Calculated properties

Q: What does r2SCAN give for molybdenum in an interstitial position in zinc-blende boron nitride (most stable configuration on the diffusion path) (remark: a rival form or path lies close; not checked against measurements)?
A: The relaxation volume (charge +2, Fermi level at the valence band top) is 24.8 Å³ and the relaxation volume (charge +2, Fermi level at the conduction band bottom) is 25.9 Å³.

Q: What does rev-vdW-DF2 give for the dissociation of adsorbed CH3CH2OH into adsorbed CH3CHOH and H on the Ir(111) surface precovered with 1.9 MeCp ligands per nm² (simulation cell of 1.61 nm² in the surface plane) (remark: this method missed its lab check on clean surfaces' barriers; it binds differently on the clean surface; the clean surface's cell may differ in width)?
A: The energy of the transition state less that on the clean surface, both relative to the gas is 0.14 eV.